Calculated properties

ordered Na0.5Li0.5N3 (space group No. 10) / RPA@r2SCAN / formation energy referenced to the C2/m phases of LiN3 and NaN3 20.64 meV/atom
zirconium indium nitride (Zr4InN2) (space group No. 63), Ga_In defect, 1 in 4 / GGA-PBEsol (remark: doubtful: it relaxed to a cell whose proportions differ from the given one's by over 8%) / mean density of states in a window of roughly ±0.4 eV centred on E_F 0.391 states/eV per atom